DFT results

Crystal	System	Functional	Mean Z*_⊥(N), perpendicular to c [e]	Mean transverse (Born) effective charge Z*_T of N for displacement and polarization along c [e]
AlN (wurtzite), Mg content 16.7% and Ta content 8.33% of cation sites	film orientation (0001), +3% biaxial strain, Al36Mg8Ta4N48 simulation cell, one quasi-random structure	r²SCAN+rVV10	-2.56	-2.81